Relaxed structures from a DFT study of these cases:
- (1-ethyl-1,4-cyclohexadiene)(ethylbenzene)ruthenium adsorbed on a full inhibitor layer of 3-hexyne (bound by hexyne → C6H9* + ½ H2; 2.7 per nm²) on bare Cu(111)
- the reaction Ru(PhEt)(Et-chd) → Ru(PhEt)* + Et-chd* (Ru(PhEt)(Et-chd) = (1-ethyl-1,4-cyclohexadiene)(ethylbenzene)ruthenium) at a full inhibitor layer of 3-hexyne (bound by hexyne → C6H9* + ½ H2; 2.7 per nm²) on bare Cu(111)
- (1-ethyl-1,4-cyclohexadiene)(ethylbenzene)ruthenium adsorbed on a full inhibitor layer of 3-hexyne (bound by hexyne → C6H9* + ½ H2; 2.7 per nm²), less one molecule per cell, on bare Cu(111)
- the reaction Ru(PhEt)(Et-chd) → Ru(Et-chd)* + PhEt* (Ru(PhEt)(Et-chd) = (1-ethyl-1,4-cyclohexadiene)(ethylbenzene)ruthenium) at a full inhibitor layer of 3-hexyne (bound by hexyne → C6H9* + ½ H2; 2.7 per nm²), less one molecule per cell, on bare Cu(111)

They can include metastable forms and reference structures, such as a clean host or a free molecule. Learned potentials proposed many of the starting structures, and made any amorphous part.

A slab (C40Cu108H58Ru), relaxed in r2SCAN+rVV10 with the first 54 atoms held:
207
Lattice="13.0813 0 0 -6.5407 11.3288 0 0 0 30" pbc="T T F"
Cu 2.907 0 6
Cu 7.267 0 6
Cu 11.628 0 6
Cu 0.727 1.259 6
Cu 5.087 1.259 6
Cu 9.448 1.259 6
Cu -1.454 2.518 6
Cu 2.907 2.518 6
Cu 7.267 2.518 6
Cu 0.727 3.776 6
Cu 5.087 3.776 6
Cu 9.448 3.776 6
Cu -1.454 5.035 6
Cu 2.907 5.035 6
Cu 7.267 5.035 6
Cu -3.634 6.294 6
Cu 0.727 6.294 6
Cu 5.087 6.294 6
Cu -1.454 7.553 6
Cu 2.907 7.553 6
Cu 7.267 7.553 6
Cu -3.634 8.811 6
Cu 0.727 8.811 6
Cu 5.087 8.811 6
Cu -5.814 10.07 6
Cu -1.453 10.07 6
Cu 2.907 10.07 6
Cu 1.454 0 8.056
Cu 5.814 0 8.056
Cu 10.174 0 8.056
Cu -0.727 1.259 8.056
Cu 3.634 1.259 8.056
Cu 7.994 1.259 8.056
Cu 1.454 2.518 8.056
Cu 5.814 2.518 8.056
Cu 10.174 2.518 8.056
Cu -0.727 3.776 8.056
Cu 3.634 3.776 8.056
Cu 7.994 3.776 8.056
Cu -2.907 5.035 8.056
Cu 1.454 5.035 8.056
Cu 5.814 5.035 8.056
Cu -0.727 6.294 8.056
Cu 3.634 6.294 8.056
Cu 7.994 6.294 8.056
Cu -2.907 7.553 8.056
Cu 1.454 7.553 8.056
Cu 5.814 7.553 8.056
Cu -5.087 8.811 8.056
Cu -0.727 8.811 8.056
Cu 3.634 8.811 8.056
Cu -2.907 10.07 8.056
Cu 1.454 10.07 8.056
Cu 5.814 10.07 8.056
Cu 2.158 1.222 10.132
Cu 6.525 1.24 10.132
Cu 10.893 1.234 10.122
Cu 0.002 2.512 10.098
Cu 4.368 2.494 10.091
Cu 8.739 2.484 10.109
Cu -2.165 3.765 10.117
Cu 2.166 3.751 10.074
Cu 6.541 3.788 10.089
Cu -0.009 5.023 10.138
Cu 4.322 5.035 10.121
Cu 8.694 5.03 10.088
Cu -2.179 6.262 10.088
Cu 2.164 6.277 10.079
Cu 6.515 6.296 10.097
Cu 0.007 7.526 10.099
Cu 4.366 7.537 10.114
Cu 8.708 7.541 10.087
Cu -2.173 8.811 10.071
Cu 2.182 8.816 10.065
Cu 6.531 8.777 10.121
Cu -4.343 10.07 10.087
Cu -0.012 10.085 10.107
Cu -2.166 11.324 10.1
Cu 6.523 11.307 10.083
Cu 8.697 0.014 10.166
Cu 4.383 10.055 10.155
Cu 2.905 2.496 12.084
Cu -1.446 2.573 12.127
Cu 7.275 2.56 12.079
Cu 5.065 3.767 12.086
Cu 9.419 3.815 12.073
Cu -3.598 6.282 12.106
Cu -1.453 7.551 12.071
Cu 2.882 7.56 12.071
Cu -3.617 8.772 12.098
Cu 0.745 8.818 12.071
Cu -5.745 10.042 12.061
Cu 2.9 10.037 12.109
Cu 0.707 1.198 12.169
Cu 5.075 1.349 12.228
Cu 0.751 3.688 12.164
Cu 2.827 5.012 12.174
Cu 7.237 5.075 12.168
Cu 4.985 6.203 12.21
Cu 0.741 6.395 12.207
Cu 7.376 7.543 12.191
Cu 5.089 8.757 12.237
Cu -1.486 9.964 12.164
Cu 5.124 11.22 12.227
Cu -3.588 11.314 12.192
Cu 7.265 0.001 12.275
Cu 9.472 1.247 12.282
Cu -1.462 5.059 12.254
C 5.706 0.025 13.691
C 11.064 1.329 13.739
C -0.673 1.356 13.691
C 0.056 4.967 13.703
C 1.405 5.021 13.673
C 6.563 6.319 13.678
C 5.715 7.376 13.721
C -2.188 11.261 13.666
C 9.835 1.323 14.386
C -1.166 4.988 14.361
C 5.205 8.494 14.36
C 0.351 11.192 14.389
H 9.541 3.454 14.513
H 5.854 3.831 14.613
H -1.586 4.021 14.622
H 4.145 8.499 14.598
H 0.236 9.056 14.648
H 7.032 9.595 14.608
H 7.394 0.766 14.714
H 9.514 0.361 14.78
H 0.84 2.348 14.802
H 3.198 4.67 14.805
H 7.996 5.191 14.804
H -1.288 7.106 14.753
H 2.59 7.139 14.846
H -3.946 10.925 14.856
H 0.83 0.625 15.01
C 0.171 1.495 14.955
H 3.229 2.055 14.974
H 8.145 2.525 15.027
C 9.238 2.543 15.037
C 2.181 5.027 14.982
C 7.008 5.632 14.964
C -2.915 11.258 15.002
C 6.063 9.47 15.105
H 1.781 9.752 15.138
C 0.701 9.926 15.122
H 5.576 10.444 15.148
H -2.754 6.214 15.153
C -1.662 6.164 15.161
C 6.036 4.55 15.421
C 2.216 6.426 15.587
C 3.656 1.309 15.651
H 1.707 4.328 15.684
H 5.076 4.986 15.705
H -2.433 10.521 15.658
H 7.108 6.392 15.75
H 4.684 1.61 15.869
H 1.216 6.753 15.879
H -4.529 8.301 16.045
H 9.56 2.621 16.086
H 6.247 9.133 16.134
H -1.333 6.086 16.206
H 0.356 9.976 16.163
C -0.584 1.662 16.269
H -1.157 2.591 16.282
H 6.428 4.005 16.283
H 11.806 0.838 16.453
H 2.867 6.462 16.465
H 3.089 1.323 16.586
H 5.404 6.973 16.985
H 0.125 1.698 17.1
C -4.407 8.44 17.114
H -4.812 10.566 17.073
H 4.315 9.197 17.229
H 8.961 6.333 17.518
C -4.567 9.71 17.689
C -4.172 7.325 17.952
C 5.32 7.433 17.966
H 6.76 5.148 18.137
H 4.345 4.477 18.201
C 4.421 8.636 18.159
H 3.404 8.396 18.515
Ru 7.112 8.326 18.8
H 5.348 3.268 19.013
C 6.172 5.287 19.049
C 5 4.302 19.058
C 5.707 6.713 19.127
C -4.428 9.858 19.099
H 5.32 10.478 19.126
C 5.274 9.394 19.154
C -3.949 7.491 19.35
H -4.587 10.831 19.551
H 6.839 5.071 19.891
C -4.05 8.768 19.935
H 4.401 4.416 19.965
H -3.722 6.626 19.959
C 5.652 8.683 20.323
C 5.164 7.255 20.439
H 4.073 7.146 20.569
H 5.994 9.215 21.206
H 5.647 6.748 21.278
C -3.832 9.009 21.404
H -2.797 9.344 21.546
H -4.461 9.852 21.702
H -3.404 7.004 22.14
H 7.964 7.429 22.127
C -4.113 7.816 22.306
H -4.036 8.105 23.355

A slab (C40Cu108H58Ru), relaxed in r2SCAN+rVV10 with the first 54 atoms held:
207
Lattice="13.0813 0 0 -6.5407 11.3288 0 0 0 30" pbc="T T F"
Cu 2.907 0 6
Cu 7.267 0 6
Cu 11.628 0 6
Cu 0.727 1.259 6
Cu 5.087 1.259 6
Cu 9.448 1.259 6
Cu -1.454 2.518 6
Cu 2.907 2.518 6
Cu 7.267 2.518 6
Cu 0.727 3.776 6
Cu 5.087 3.776 6
Cu 9.448 3.776 6
Cu -1.454 5.035 6
Cu 2.907 5.035 6
Cu 7.267 5.035 6
Cu -3.634 6.294 6
Cu 0.727 6.294 6
Cu 5.087 6.294 6
Cu -1.454 7.553 6
Cu 2.907 7.553 6
Cu 7.267 7.553 6
Cu -3.634 8.811 6
Cu 0.727 8.811 6
Cu 5.087 8.811 6
Cu -5.814 10.07 6
Cu -1.453 10.07 6
Cu 2.907 10.07 6
Cu 1.454 0 8.056
Cu 5.814 0 8.056
Cu 10.174 0 8.056
Cu -0.727 1.259 8.056
Cu 3.634 1.259 8.056
Cu 7.994 1.259 8.056
Cu 1.454 2.518 8.056
Cu 5.814 2.518 8.056
Cu 10.174 2.518 8.056
Cu -0.727 3.776 8.056
Cu 3.634 3.776 8.056
Cu 7.994 3.776 8.056
Cu -2.907 5.035 8.056
Cu 1.454 5.035 8.056
Cu 5.814 5.035 8.056
Cu -0.727 6.294 8.056
Cu 3.634 6.294 8.056
Cu 7.994 6.294 8.056
Cu -2.907 7.553 8.056
Cu 1.454 7.553 8.056
Cu 5.814 7.553 8.056
Cu -5.087 8.811 8.056
Cu -0.727 8.811 8.056
Cu 3.634 8.811 8.056
Cu -2.907 10.07 8.056
Cu 1.454 10.07 8.056
Cu 5.814 10.07 8.056
Cu 8.708 0.014 10.121
Cu 2.146 1.234 10.11
Cu 10.902 1.239 10.108
Cu 6.538 1.26 10.089
Cu 0.003 2.518 10.097
Cu 4.37 2.477 10.097
Cu 8.737 2.495 10.107
Cu -2.166 3.765 10.113
Cu 2.171 3.75 10.074
Cu 6.536 3.801 10.093
Cu -0.004 5.03 10.129
Cu 4.321 5.023 10.126
Cu 8.697 5.038 10.092
Cu -2.168 6.272 10.096
Cu 2.157 6.275 10.079
Cu 6.516 6.3 10.101
Cu 4.361 7.527 10.105
Cu 8.712 7.544 10.089
Cu -2.167 8.835 10.101
Cu 2.152 8.81 10.084
Cu 6.532 8.773 10.13
Cu 4.389 10.045 10.126
Cu -4.359 10.057 10.072
Cu -0.007 10.076 10.141
Cu -2.184 11.318 10.092
Cu 6.524 11.303 10.086
Cu 0.016 7.555 10.158
Cu 2.933 10.046 12.046
Cu 2.922 2.449 12.091
Cu -1.439 2.57 12.13
Cu 7.27 2.581 12.075
Cu 0.771 3.69 12.147
Cu 5.054 3.699 12.099
Cu 9.428 3.829 12.077
Cu -3.606 6.295 12.104
Cu 2.864 7.542 12.051
Cu -1.487 7.59 12.09
Cu -3.631 8.807 12.118
Cu -5.769 10.032 12.08
Cu -3.69 11.317 12.125
Cu 7.344 0.117 12.185
Cu 0.675 1.212 12.175
Cu 5.093 1.201 12.182
Cu 9.493 1.283 12.225
Cu -1.455 5.046 12.232
Cu 2.817 5.003 12.162
Cu 7.234 5.068 12.186
Cu 4.977 6.156 12.203
Cu 0.715 6.405 12.241
Cu 7.372 7.545 12.205
Cu 5.062 8.725 12.226
Cu -1.566 10.075 12.237
Cu 5.116 11.203 12.213
Cu 0.725 8.885 12.266
C 10.98 1.197 13.747
C -0.765 1.323 13.697
C 0.064 4.993 13.734
C 1.407 5.017 13.695
C 6.565 6.315 13.677
C 5.689 7.351 13.691
C -0.715 11.288 13.72
C 0.228 10.319 13.768
C 9.722 1.188 14.336
C -1.181 4.765 14.309
C 5.104 8.425 14.344
C 0.866 9.28 14.413
H 1.955 9.306 14.453
H 6.807 9.711 14.526
H 9.32 0.214 14.613
H 9.496 3.309 14.622
H -1.379 3.726 14.559
H -1.968 6.753 14.64
H 4.048 8.34 14.594
H 5.518 1.803 14.764
H 0.786 2.253 14.814
H 3 4.172 14.829
H 7.838 5.007 14.814
H 0.735 0.528 14.969
C 5.401 0.732 14.965
C 0.096 1.414 14.952
H 8.04 2.379 14.97
H 5.478 4.14 14.984
C 2.261 4.972 14.956
C 6.994 5.677 14.994
H 2.85 5.897 14.978
H 4.32 0.58 15.075
C 9.13 2.373 15.052
C -1.97 5.765 15.1
C 5.91 9.44 15.096
H -3.01 5.444 15.182
H 0.408 7.319 15.174
H -4.395 8.383 15.323
H -0.9 8.499 15.345
H 5.329 10.346 15.257
C 0.182 8.366 15.384
C 5.864 4.906 15.665
H 7.345 6.476 15.661
H 5.038 5.571 15.924
H -4.404 10.813 15.888
H 7.203 0.431 16.144
H 9.391 2.356 16.12
H -1.56 5.86 16.115
H 6.25 9.063 16.068
C -3.944 8.734 16.246
C 6.119 0.356 16.255
C -0.643 1.552 16.278
H -1.204 2.488 16.329
H 0.912 3.882 16.27
C 1.512 4.793 16.271
H 11.735 0.735 16.443
H 0.516 8.581 16.407
H 0.841 5.63 16.469
H 6.213 4.417 16.579
C -3.959 10.097 16.567
H -0.662 10.666 16.558
H -3.466 6.754 16.976
H 5.814 1.026 17.063
H 0.073 1.545 17.104
H 2.223 4.729 17.098
C -3.398 7.814 17.173
H 6.091 7.325 17.501
H 5.018 9.565 17.782
C -3.377 10.534 17.792
H 3.121 0.256 18.058
H 7.811 5.713 18.312
C -2.722 8.264 18.345
C 6.333 7.951 18.357
Ru -4.844 8.983 18.352
C 5.481 9.16 18.683
C -2.682 9.639 18.652
H -2.259 7.54 19.003
H 6.527 11.145 18.988
C 6.574 10.079 19.184
C 7.64 6.009 19.353
C 7.154 7.431 19.391
H 4.674 8.967 19.411
H 5.68 5.088 19.471
H -0.995 10.526 19.578
H 8.604 5.93 19.868
C -1.993 10.18 19.875
H 7 4.018 19.968
C 6.637 5.048 19.996
C 7.39 9.569 20.226
H -2.534 11.076 20.195
C 7.082 8.17 20.717
H -1.218 8.371 20.809
H -5.097 10.241 20.839
H 6.455 5.311 21.04
C -1.878 9.208 21.04
H 6.123 8.066 21.254
H -2.858 8.803 21.3
H 7.871 7.813 21.385
H -1.469 9.71 21.917

A slab (C40Cu108H58Ru), relaxed in r2SCAN+rVV10 with the first 54 atoms held:
207
Lattice="13.0813 0 0 -6.5407 11.3288 0 0 0 30" pbc="T T F"
Cu 2.907 0 6
Cu 7.267 0 6
Cu 11.628 0 6
Cu 0.727 1.259 6
Cu 5.087 1.259 6
Cu 9.448 1.259 6
Cu -1.454 2.518 6
Cu 2.907 2.518 6
Cu 7.267 2.518 6
Cu 0.727 3.776 6
Cu 5.087 3.776 6
Cu 9.448 3.776 6
Cu -1.454 5.035 6
Cu 2.907 5.035 6
Cu 7.267 5.035 6
Cu -3.634 6.294 6
Cu 0.727 6.294 6
Cu 5.087 6.294 6
Cu -1.454 7.553 6
Cu 2.907 7.553 6
Cu 7.267 7.553 6
Cu -3.634 8.811 6
Cu 0.727 8.811 6
Cu 5.087 8.811 6
Cu -5.814 10.07 6
Cu -1.453 10.07 6
Cu 2.907 10.07 6
Cu 1.454 0 8.056
Cu 5.814 0 8.056
Cu 10.174 0 8.056
Cu -0.727 1.259 8.056
Cu 3.634 1.259 8.056
Cu 7.994 1.259 8.056
Cu 1.454 2.518 8.056
Cu 5.814 2.518 8.056
Cu 10.174 2.518 8.056
Cu -0.727 3.776 8.056
Cu 3.634 3.776 8.056
Cu 7.994 3.776 8.056
Cu -2.907 5.035 8.056
Cu 1.454 5.035 8.056
Cu 5.814 5.035 8.056
Cu -0.727 6.294 8.056
Cu 3.634 6.294 8.056
Cu 7.994 6.294 8.056
Cu -2.907 7.553 8.056
Cu 1.454 7.553 8.056
Cu 5.814 7.553 8.056
Cu -5.087 8.811 8.056
Cu -0.727 8.811 8.056
Cu 3.634 8.811 8.056
Cu -2.907 10.07 8.056
Cu 1.454 10.07 8.056
Cu 5.814 10.07 8.056
Cu 4.355 0.006 10.076
Cu 2.157 1.242 10.117
Cu 6.516 1.246 10.117
Cu 10.882 1.234 10.127
Cu 0.01 2.521 10.111
Cu 4.388 2.528 10.139
Cu 8.732 2.47 10.105
Cu -2.138 3.768 10.11
Cu 2.175 3.773 10.076
Cu 6.544 3.758 10.088
Cu 0.006 5.037 10.141
Cu 4.344 5.032 10.133
Cu 8.708 5.01 10.09
Cu -2.164 6.262 10.082
Cu 2.184 6.3 10.076
Cu 6.531 6.264 10.133
Cu 0.015 7.544 10.094
Cu 4.358 7.526 10.105
Cu 8.691 7.524 10.089
Cu -2.194 8.802 10.056
Cu 2.185 8.841 10.08
Cu 6.539 8.773 10.091
Cu -4.361 10.071 10.083
Cu -0.018 10.078 10.087
Cu 4.335 10.073 10.141
Cu 6.52 11.308 10.074
Cu 2.161 11.301 10.225
Cu 2.913 2.527 12.076
Cu 7.3 2.462 12.115
Cu 9.496 3.765 12.069
Cu 2.85 5.06 12.143
Cu -3.571 6.258 12.077
Cu -1.445 7.544 12.058
Cu 2.902 7.66 12.077
Cu -3.652 8.754 12.071
Cu 5.093 8.79 12.078
Cu 0.745 8.861 12.058
Cu -1.512 9.961 12.104
Cu 7.286 10.01 12.07
Cu -3.643 11.327 12.136
Cu 7.117 0.009 12.203
Cu 0.707 1.194 12.165
Cu -1.428 2.558 12.162
Cu 0.765 3.69 12.201
Cu 5.134 3.857 12.224
Cu 7.373 4.919 12.157
Cu 0.791 6.437 12.168
Cu 7.307 7.514 12.222
Cu 5.128 11.214 12.163
Cu 9.492 1.213 12.268
Cu 5.035 1.337 12.255
Cu -1.411 5.07 12.267
Cu 4.981 6.355 12.254
C 1.44 5.139 13.642
C 12.385 1.139 13.679
C 11.05 1.397 13.676
C 0.116 4.84 13.741
C 6 5.03 13.706
C 6.417 6.342 13.659
C -2.394 11.079 13.658
C -1.041 11.228 13.654
Cu 8.304 0.354 14.214
C 7.248 7.227 14.345
H 9.373 3.453 14.386
C -1.036 5.051 14.463
H 0.108 8.837 14.544
C 9.941 1.371 14.608
H -1.73 4.231 14.591
H 3.375 5.122 14.58
H 8.932 5.909 14.64
H 6.881 8.222 14.579
H -4.288 10.638 14.574
H 1.162 1.368 14.707
H 5.922 2.34 14.682
C -0.005 10.999 14.683
H 4.303 3.004 14.831
H -1.711 7.083 14.812
C 0.158 0.987 14.925
C 2.33 5.271 14.866
H 4.976 8.471 14.916
H 4.741 10.22 14.897
C -3.234 10.667 14.86
C 5.893 4.449 15.111
C 8.44 6.757 15.129
H -2.97 9.624 15.079
H -6.25 11.239 15.09
C 9.438 2.693 15.176
C 5.316 3.058 15.24
H 2.268 6.326 15.162
H -3.906 7.557 15.23
H 2.378 9.562 15.172
C -1.206 6.266 15.336
C -0.096 9.608 15.297
H 10.102 0.615 15.402
H 6.427 0.446 15.466
H 6.91 4.46 15.524
C 4.581 9.322 15.498
H 8.432 2.608 15.597
H 1.997 3.316 15.73
H 5.321 5.151 15.729
H -0.235 6.65 15.663
H -1.091 9.396 15.709
H 3.213 1.236 15.9
C 3.126 9.165 15.852
H -0.593 2.698 16.024
H 10.1 3.074 15.966
C 1.977 4.365 16.036
C 3.471 0.196 16.107
H 8.15 6.441 16.139
H 0.623 9.484 16.104
C -0.375 1.642 16.195
H -1.804 6.023 16.219
H 5.28 2.745 16.287
H 0.978 4.577 16.421
H 4.496 0.177 16.482
H 11.801 1.146 16.543
H 4.455 6.688 16.559
H 2.696 4.497 16.848
C 2.811 8.146 16.788
H 1.799 7.763 16.874
C 5.15 9.476 16.892
H -3.731 11.164 16.9
H 0.373 1.576 16.99
H 5.978 10.155 17.082
H 8.352 1.275 17.273
C 3.97 7.331 17.315
C 4.843 8.459 17.831
Ru 3.263 9.934 17.873
H 0.357 10.696 17.889
C 8.674 0.588 18.046
H 7.511 7.716 17.966
H -0.157 8.306 18.03
H 3.652 6.69 18.142
H 6.485 6.324 18.313
H 10.576 1.56 18.382
C 1.297 10.826 18.408
C 9.917 0.75 18.667
C 6.856 7.27 18.717
C 5.7 8.219 19.041
C -0.478 8.556 19.042
H -1.158 9.408 18.975
H -1.047 7.711 19.433
H 6.099 9.169 19.411
C 1.639 9.943 19.473
H 7.453 7.047 19.604
C 3.786 11.129 19.642
H 5.091 7.792 19.846
C 0.71 8.853 19.948
H 1.301 7.944 20.091
C 2.898 10.107 20.081
H 4.769 11.212 20.09
H 0.341 9.134 20.942
H 3.212 9.422 20.86

A slab (C34Cu108H49Ru), relaxed in r2SCAN+rVV10 with the first 54 atoms held:
192
Lattice="13.0813 0 0 -6.5407 11.3288 0 0 0 27.5" pbc="T T F"
Cu 2.907 0 6
Cu 7.267 0 6
Cu 11.628 0 6
Cu 0.727 1.259 6
Cu 5.087 1.259 6
Cu 9.448 1.259 6
Cu -1.454 2.518 6
Cu 2.907 2.518 6
Cu 7.267 2.518 6
Cu 0.727 3.776 6
Cu 5.087 3.776 6
Cu 9.448 3.776 6
Cu -1.454 5.035 6
Cu 2.907 5.035 6
Cu 7.267 5.035 6
Cu -3.634 6.294 6
Cu 0.727 6.294 6
Cu 5.087 6.294 6
Cu -1.454 7.553 6
Cu 2.907 7.553 6
Cu 7.267 7.553 6
Cu -3.634 8.811 6
Cu 0.727 8.811 6
Cu 5.087 8.811 6
Cu -5.814 10.07 6
Cu -1.453 10.07 6
Cu 2.907 10.07 6
Cu 1.454 0 8.055
Cu 5.814 0 8.055
Cu 10.174 0 8.055
Cu -0.727 1.259 8.055
Cu 3.634 1.259 8.055
Cu 7.994 1.259 8.055
Cu 1.454 2.518 8.055
Cu 5.814 2.518 8.055
Cu 10.174 2.518 8.055
Cu -0.727 3.776 8.055
Cu 3.634 3.776 8.055
Cu 7.994 3.776 8.055
Cu -2.907 5.035 8.055
Cu 1.454 5.035 8.055
Cu 5.814 5.035 8.055
Cu -0.727 6.294 8.055
Cu 3.634 6.294 8.055
Cu 7.994 6.294 8.055
Cu -2.907 7.553 8.055
Cu 1.454 7.553 8.055
Cu 5.814 7.553 8.055
Cu -5.087 8.811 8.055
Cu -0.727 8.811 8.055
Cu 3.634 8.811 8.055
Cu -2.907 10.07 8.055
Cu 1.454 10.07 8.055
Cu 5.814 10.07 8.055
Cu 2.182 1.228 10.105
Cu 6.526 1.248 10.133
Cu 10.886 1.236 10.072
Cu 0.004 2.513 10.115
Cu 4.36 2.503 10.097
Cu 8.718 2.506 10.082
Cu -2.173 3.778 10.11
Cu 2.156 3.759 10.092
Cu 6.529 3.792 10.097
Cu -0.004 5.019 10.147
Cu 4.317 5.047 10.136
Cu 8.696 5.023 10.107
Cu -2.175 6.259 10.096
Cu 2.171 6.286 10.082
Cu 6.514 6.293 10.1
Cu 0.008 7.526 10.098
Cu 4.371 7.544 10.138
Cu 8.716 7.539 10.081
Cu -2.17 8.813 10.077
Cu 2.18 8.815 10.076
Cu 6.537 8.782 10.121
Cu 4.371 10.034 10.123
Cu -4.348 10.069 10.097
Cu -0.019 10.085 10.117
Cu -2.169 11.327 10.104
Cu 2.142 11.323 10.119
Cu 6.525 11.307 10.078
Cu 0.731 1.183 12.112
Cu 9.437 1.26 12.116
Cu 2.888 2.495 12.093
Cu 11.6 2.45 12.084
Cu 7.273 2.577 12.095
Cu 5.048 3.791 12.101
Cu 9.423 3.762 12.115
Cu -3.597 6.262 12.109
Cu -1.456 7.542 12.072
Cu 2.887 7.585 12.095
Cu -3.619 8.774 12.096
Cu 0.739 8.813 12.078
Cu -5.772 10.077 12.086
Cu 2.902 10.081 12.12
Cu 5.084 11.306 12.121
Cu 5.08 1.366 12.219
Cu 2.791 5.006 12.187
Cu 7.223 5.077 12.189
Cu 0.747 6.38 12.184
Cu 7.385 7.544 12.161
Cu -1.492 9.977 12.187
Cu -3.58 11.312 12.196
Cu 7.272 0.003 12.258
Cu 0.695 3.621 12.254
Cu -1.471 5.008 12.251
Cu 4.957 6.234 12.254
Cu 5.112 8.822 12.263
C 5.726 0.123 13.726
C 0.007 4.881 13.746
C 1.352 5.052 13.683
C 6.582 6.358 13.656
C 5.71 7.414 13.715
C -2.161 11.311 13.689
H 11.316 1.977 14.37
C -1.197 5.077 14.398
C 5.422 8.572 14.417
C 0.394 11.267 14.376
H 7.515 0.824 14.626
H 0.219 9.141 14.627
H 2.735 2.003 14.708
H -1.806 4.212 14.65
H 7.88 5.03 14.75
H -0.932 7.189 14.714
H 4.388 8.811 14.654
H 3.162 4.692 14.804
H 2.738 7.168 14.752
H 7.482 9.043 14.794
H -3.899 10.849 14.878
C 3.597 0.038 14.997
C 2.16 5.097 14.975
C 7.054 5.718 14.954
H -2.572 6.618 15.027
H 9.702 0.229 15.072
H 5.56 4.163 15.064
C -1.514 6.359 15.121
H 1.772 9.789 15.147
C 0.699 9.992 15.117
H 6.372 10.398 15.078
C 6.491 9.316 15.168
C 11.446 1.486 15.332
C 3.345 1.473 15.449
C 2.269 6.524 15.503
H 4.285 2.018 15.563
H 7.455 6.517 15.592
C 10.525 0.478 15.733
H 1.676 4.457 15.724
C 5.943 4.979 15.688
H 1.285 6.938 15.729
H -2.368 10.831 15.764
H 0.122 2.605 15.894
H 5.113 5.652 15.914
H 8.294 2.987 15.986
C -0.571 1.822 16.18
H -1.284 6.262 16.189
H 6.446 9.071 16.238
H 0.333 10.04 16.151
H 2.815 1.489 16.405
H 9.664 5.013 16.426
H 2.875 6.554 16.412
H 6.315 4.553 16.622
H 7.549 0.753 16.821
C 4.173 11.095 16.945
C 8.762 3.135 16.958
H 3.467 10.319 17.215
Ru 10.549 1.994 17.333
C 9.354 4.48 17.324
C -0.473 1.207 17.452
H 5.776 2.344 17.611
C 11.734 0.14 17.843
C 7.533 1.094 17.858
H 8.676 5.148 17.886
C 8.511 2.221 18.014
H -1.581 4.54 18.049
H 5.404 0.687 18.1
H 0.299 1.529 18.143
C 10.561 3.998 18.102
C 6.109 1.512 18.234
H 7.84 0.244 18.478
H 6.222 10.028 19.019
H 3.856 9.259 19.146
C 10.309 3.094 19.166
C 5.425 10.771 19.156
H 6.055 1.833 19.277
C 8.866 2.713 19.407
H 8.226 3.529 19.787
C 4.199 10.097 19.755
H 3.376 10.81 19.844
H 12.362 0.178 19.861
H 11.053 2.933 19.941
H 8.799 1.886 20.12
H 4.424 9.707 20.748
